Computed values

We ran DFT-r2SCAN on an O atom (bonded to 1 In, 1 Ga and 2 Zn; 3.17 Å from the defect) at an O vacancy holding one H (charge +1; as H on metal; the missing O was bonded to 1 In and 2 Ga; nearest metals In at 1.9 Å, Ga at 2.4 Å, Ga at 2.7 Å, Zn at 3.2 Å and Zn at 3.3 Å) in non-crystalline In–Ga–Zn oxide with [In]:[Ga]:[Zn] = 2:1:1 (remark: not checked against measurements; a learned potential made the glass; without the cell's charged background, about 0.2 eV higher per unit of positive charge; with the core hole its sign may differ) and found that its initial-state O 1s binding-energy shift (relative to its element's mean in the defect-free film) is 0.06 eV and its initial-state O 1s binding-energy shift (relative to the same atom without the defect) is -0.01 eV.
When the reaction Mo(PhEt)2 → C16H19Mo* + H* (by C-H scission, on the surface's metal atoms; Mo(PhEt)2 = bis(ethylbenzene)molybdenum) on clean TiN(100) (1.16 nm² cell) is calculated with RPBE//r²SCAN+rVV10 (remark: r2SCAN+rVV10 missed its lab check on barriers; crowded by its periodic images), the activation barrier (from the adsorbed state) is 1.72 eV.